| compound | symmetry | system | theory | remark | result |
|---|---|---|---|---|---|
| YAlSe3 | R-3c | - | DFT (r2SCAN) | - | calculated band gap 1.1 eV |
| Al2GaAs3 | P3m1 | - | DFT (PBE) | doubtful | mean electronic relative permittivity 11.28 |
| MgGeO2 | Cmc21 | - | DFT (LDA) | doubtful: it includes the strain energy of another functional's geometry | formation energy -2.0 eV/atom |
| BaS2 | Cmmm | - | GW (G0W0 from PBE) | - | calculated smallest direct gap 2.814 eV |
| Fe2TaNbO8 | Imm2 | - | DFT (r2SCAN) | - | largest spin moment on one atom 4.110 μB |
| CdZnTe2 | P-4m2 | external pressure of 4.5 GPa | HSE06@PBE | - | calculated smallest direct gap 1.928 eV |
| Al2B2N3Sb | Amm2 | at 16 GPa | revPBE | - | calculated band gap 0.0 eV |
| SrInAlO4 | R3m | on the lattice of CaInAlO4 | DFT (PBEsol) | - | calculated band gap 2.0 eV |